r²SCAN predicts that Rh at the Σ7 (321)[-111] STGB of bcc Mo (most stable site, solute coverage of 1 atom per 0.93 nm²) has a distance from the Rh solute to the nearest Mo atom of 2.50 Å, a net Bader charge of the Rh solute of -1.06 e and a V_Voronoi of the Rh solute of 15.3 Å3.